Within DFT (LDA), lead replacing indium in ordered In0.125Al0.875As [Pmm2] (1 in every 4 substituted) (remark: doubtful) is found to have a substitution energy of 1.39 eV.
Within DFT (PBEsol), carbon replacing oxygen in Ca6In2O [Fm-3m] (1 in every 4 substituted) is found to have a substitution energy of 6.58 eV.
Within PET-OMat-S (machine-learned potential), sulfur replacing selenium (site 3 of 3) in NbMoSe3Te [P-3m1] (1 in every 18 substituted) (remark: doubtful: it includes the strain energy of another functional's geometry) is found to have a substitution energy of -0.18 eV.
Within DFT (PBEsol), lutetium at a substitutional site in bcc chromium (1 in every 32 substituted) is found to have a substitution energy of 2.58 eV.
Indium replacing lead (site 2 of 2) in ordered PbZr0.5Ti0.5O3 [R3m] (1 in every 8 substituted) was studied in MACE-MPA-0 (machine-learned potential), where its substitution energy equals 1.05 eV.
Germanium replacing indium (site 1 of 2) in ScInO3 [R3] (1 in every 8 substituted) was studied in r2SCAN+rVV10 (remark: doubtful: it includes the strain energy of another functional's geometry), where its substitution energy equals 2.34 eV.
Within vdW-DF, tin replacing copper in CuO (cupric oxide) [P4_2/mmc] (1 in every 16 substituted) (remark: doubtful: it includes the strain energy of another functional's geometry) is found to have a substitution energy of -0.26 eV.
Titanium replacing tin in NaCl-type tin selenide (1 in every 16 substituted) was studied in DFT (r2SCAN), where its substitution energy equals -0.56 eV.
Within r2SCAN+rVV10, bismuth replacing silicon (site 2 of 5) in Sn2Si5 [C2/m] (1 in every 30 substituted) is found to have a substitution energy of 0.73 eV.
Ge substituting for Ga (site 3 of 3) in Ba2Pt3PdGa4 [C222] (1 in 12) was studied in hybrid DFT (HSE06), where its substitution energy equals 0.11 eV.
Within PET-OMAD-S (machine-learned potential), tellurium replacing sulfur (next to 4 Bi) in CsCuBi2S4 [P2_1/m] (1 in every 16 substituted) is found to have a substitution energy of 0.63 eV.
Within DFT (LDA), iridium replacing platinum (10-fold site) in MoPt2Si3 [Pmc2_1] (1 in every 8 substituted) (remark: doubtful: it includes the strain energy of another functional's geometry) is found to have a substitution energy of 0.01 eV.
Tin replacing tantalum (site 2 of 2) in 6R-tantalum disulfide (1 in every 8 substituted) was studied in OFR2 (remark: doubtful: it includes the strain energy of another functional's geometry), where its substitution energy equals 4.10 eV.
Palladium replacing gold in Au3Cu2Zn3 [P-62m] (1 in every 9 substituted) was studied in hybrid DFT (HSE06), where its substitution energy equals -0.78 eV.
Eu substituting for Sr in SrPtCu4 [P-6m2] (1 in 6) was studied in DFT (r2SCAN), where its substitution energy equals -0.38 eV.
Mn substituting for Ru in RuZnSn4 [I4/mcm] (1 in 4) was studied in DFT (PBEsol), where its substitution energy equals 0.83 eV.
Ca substituting for Zn in Zn2SiO4 [I-42d] (1 in 8) was studied in r2SCAN+rVV10, where its substitution energy equals -3.18 eV.
Y substituting for La in La3MnAlS7 [P63] (1 in 6) was studied in hybrid DFT (HSE06) (remark: not the ground state), where its substitution energy equals 0.50 eV.
Chlorine replacing oxygen (site 1 of 2) in Ca2VO3 [Immm] (1 in every 24 substituted) was studied in SOGGA (remark: doubtful: it includes the strain energy of another functional's geometry), where its substitution energy equals 4.69 eV.
Pt substituting for Cd in Cu2CdSnTe4 [I-42m] (1 in 4) was studied in PET-OMAD-S (machine-learned potential), where its substitution energy equals 0.99 eV.
Within MACE-MPA-0 (machine-learned potential), potassium replacing strontium (3-fold site) in Sr7H12Cl2 [P-6] (1 in every 14 substituted) is found to have a substitution energy of 0.76 eV.
Within r2SCAN+D3(BJ), chlorine replacing sulfur (next to 2 Mo and 1 Nb) in NbMo3S3Se5 [Cm] (1 in every 6 substituted) is found to have a substitution energy of -0.39 eV.
Li substituting for Hf in AlB2-type HfB2 [P6/mmm] (1 in 8) was studied in DFT (PBEsol), where its substitution energy equals 3.45 eV.
Within DFT (PBEsol), silicon replacing boron (site 3 of 3) in AlB6N7 [C2] (1 in every 24 substituted) (remark: doubtful: the cell isn't fully relaxed) is found to have a substitution energy of 3.53 eV.